Calculated properties

crystal & space group & case & functional & result \\
\hline
Fe$_{2}$Co$_{4}$Ge$_{2}$C & I4/mmm & - & r2SCAN & energy of formation 0.03 eV per atom \\
Hf$_{3}$Pd$_{5}$ & P4/mmm & - & r2SCAN & volume 17.2 Å³ per atom \\
PuSeI & Pmmn & - & r2SCAN+rVV10 & electron mass within layers 11 m_e; electron density of states mass 8.7 m_e; effective density of conduction states at 300 K 6.4e+20 per cm³; distance to the next conduction band of its spin 0.00 eV; hole mass 6.8 m_e; hole mass within layers 4.6 m_e \\
Gd2RuOsP2O2 & P-4m2 & 189Os Mössbauer spectrum & r2SCAN & isomer shift against a source of ¹⁸⁹Ir (Os) 0.31 mm/s \\
C$_{16}$H$_{11}$NO & P$\bar{1}$ & - & r2SCAN & r2SCAN gap without the coupling 2.25 eV \\
Hf$_{3}$Ti$_{4}$Sn$_{2}$ & C2/m & - & r2SCAN & electrons per atom (filled shells, Hf 5d) 3.2; band centre from the Fermi level (filled shells, Hf 5d) -1.78 eV; electrons per atom (filled shells, Ti 3d) 2.9; band centre from the Fermi level (filled shells, Ti 3d) -1.29 eV; electrons per atom (filled shells, Sn 5s) 1.3; band centre from the Fermi level (filled shells, Sn 5s) -8.38 eV \\
SnNb$_{2}$O$_{6}$ & R3 & - & r2SCAN with spin–orbit coupling & valence spin splitting 2 meV; conduction spin splitting 14 meV; conduction spin splitting coefficient α 0.08 eV Å \\
LaYAu$_{2}$Ge$_{2}$ & P3m1 & - & r2SCAN & states at the Fermi level 0.16 per eV per atom \\
Ta2Co2GaSb & I-42d & - & r2SCAN & electrons per atom (filled shells, Ta 5d) 4.0; band centre from the valence band top (filled shells, Ta 5d) -2.07 eV; electrons per atom (filled shells, Co 3d) 8.0; band centre from the valence band top (filled shells, Co 3d) -1.62 eV; electrons per atom (filled shells, Ga 4s) 1.2; band centre from the valence band top (filled shells, Ga 4s) -6.55 eV \\
Ti$_{2}$RuB$_{2}$ & P4/mbm & - & r2SCAN & states at the Fermi level 0.17 per eV per atom \\
Na$_{2}$SrNpF$_{8}$ & I$\bar{4}$m2 & - & r2SCAN+U & field gradient Vzz (Sr) -1.72 ×10²¹ V/m²; field gradient's asymmetry (Sr) 0.00; quadrupole coupling size (Sr) 12.7 MHz; highest NQR line (Sr) 2.11 MHz; field gradient Vzz (F) 3.91 ×10²¹ V/m²; field gradient's asymmetry (F) 0.09 \\
CrFeNi2 & P4/mmm & - & r2SCAN & energy of formation -0.03 eV per atom \\
AuSc$_{4}$Se$_{3}$ & P2/c & - & r2SCAN & plasma frequency 1.91 eV; rms Fermi velocity 2.32 ×10⁵ m/s; resistivity times mean free path 34.2 ×10⁻¹⁶ Ω m²; lowest plasma frequency 1.73 eV; highest plasma frequency 2.21 eV; resistivity times mean free path along best axis 27.0 ×10⁻¹⁶ Ω m² \\
KGaSb$_{4}$ & Pnma & - & r2SCAN with spin–orbit coupling & valence spin splitting 0.00 meV; valence spin splitting coefficient α 0.00 eV Å; conduction spin splitting 0.00 meV; conduction spin splitting coefficient α 0.00 eV Å \\
La2Pd4AsP3 & P-4m2 & - & r2SCAN & bulk modulus 128 GPa \\
RbTlGe2Cl6 & C2/c & - & r2SCAN+rVV10 & field gradient Vzz (Ge) -11.1 ×10²¹ V/m²; field gradient's asymmetry (Ge) 0.36; quadrupole coupling size (Ge) 52.6 MHz; highest NQR line (Ge) 8.68 MHz \\